Computed values

When the reaction W(N(CH3)2)* → W* + N(CH3)2* on Si-terminated tetragonal WSi2(112) is calculated with rev-vdW-DF2 (remark: the saddle has no imaginary mode on a rigid slab; the barrier may be too low, as DFT didn't follow the whole path), the W-N distance in the transition state (breaking bond) is 3.99 Å, the net Bader charge on the adsorbate in the transition state is -0.77 e and the zero-point correction to the forward barrier is 0.01 eV.